Calculated properties

Mn3Al5 in Cmmm, +1.5% biaxial strain in the (001) plane | DFT (r2SCAN) | magnetization M: 0.00 μ_B/atom
CuPt4CoRu2 in P4/mmm, tetragonal, -0.5% (001) biaxial strain | rVV10 | magnetization M: 0.56 μ_B/atom
Ga5CoFe4 in P4/mmm, tetragonal | DFT (r2SCAN) | magnetization M: 0.86 μ_B/atom
Ni2AgIO6 in R3, rhombohedral, -2% (0001) biaxial strain | hybrid DFT (HSE06) (remark: not the ground state) | magnetization M: 0.40 μ_B/atom